{"compound": "B2CuTa2", "space_group": "No. 65", "method": "r²SCAN", "mean atomic volume [Å³ per atom]": 11}
{"compound": "Na9Ni7Al12O36", "space_group": "C2/m", "method": "r²SCAN", "mean atomic volume [Å³ per atom]": 10}